| compound | space group | system | functional | remark | result |
|---|---|---|---|---|---|
| ordered Sc0.5In0.5N | - | (010)-oriented film, ≈9-Å-thick layer | HSE06 | - | theoretical smallest direct gap 2.911 eV |
| rock-salt NaH(110) surface | - | 6.8 Å thin film | r²SCAN+D3(BJ) | doubtful: it includes the strain energy of another functional's geometry | surface energy 0.6 J/m2 |
| Rb2CaSnCl6 | R3 | neutral Rb vacancy (V_{Rb}) (site 1 of 2), supercell size: 30 atoms | PBE | - | mean outward shift of the defect site's first shell of neighbours 0.124 Å; largest shift of a host atom 0.266 Å |
| ordered W0.6Mo0.4(010) surface | Fmmm | 6.7 Å thin film | PBEsol | - | mean distance to the nearest neighbour 2.663 Å; distance between the film's outermost nuclei 4.316 Å; shortest distance between two atoms 2.655 Å |
| AgAl | Pm | Zn-on-Ag substitution (Zn_{Ag}) (site 3 of 4), doped with 25% zinc and biaxially strained by +1.5% in the (001) plane | PBEsol+D3(BJ) | doubtful: the k-mesh, or the interpolation on it, may be too coarse | density of states within about 0.4 eV of the Fermi level 0.344 states/eV per atom |
| omega-phase Ti | - | substitutional vanadium (11-fold site), 1/36 substitution | rev-vdW-DF2 | doubtful: it includes the strain energy of another functional's geometry | substitution energy 0.3 eV |
| Cs2SeBr6(111) surface | Fm-3m | 18.5 Å thin film | HSE06@PBE | - | theoretical smallest direct gap 2.820 eV |
| SrMgSe2(110) surface | P4/mmm | 8.9 Å thin film | PET-OMAD-S (machine-learned potential) | - | surface energy 0.3 J/m2 |